Simulation summary

According to HSE06@PBE, SnGeSi$_2$O$_8$ (C2) ((100) plane strained biaxially by -2.4%) has a theoretical band gap of 5.12 eV.
According to LDA, wurtzite aluminum antimonide (remark: doubtful) has a mean electron mass of 0.15 m_e. When AlSb (F-43m) is measured, the electron mass is 0.3 m_e (approximate).
At the PBEsol level, a sheet of Bi3SbSe2Te4 (-0.75% biaxial strain in its plane) (remark: doubtful) shows an ionization energy of 5.62 eV.
According to PET-OMat-S (machine-learned potential), Ti$_2$TaW$_3$ (P3m1) has a volume of 16.5 Å³/atom.